Computed values

gaseous ReCl5⁻, anion of: rhenium pentachloride by ωB97M-V//ωB97X-D3(BJ) => ground-state spin multiplicity (2S + 1) 4